Q: What does TASK give for In_Hf defect near the interface between amorphous HfO₂ and the amorphous InGaZn₄O₇ beneath it (0.6 Å into the amorphous HfO2 from interface 2, at a site bonded to 7 O) (remark: one site in one model; involves a charge at which the stack's own anions bond to each other; not converged with the cell's size; the same calculation in HSE06 missed its lab check)?
A: The Et − Ev (+1/-1), a-InGaZn₄O₇ is 0.38 eV.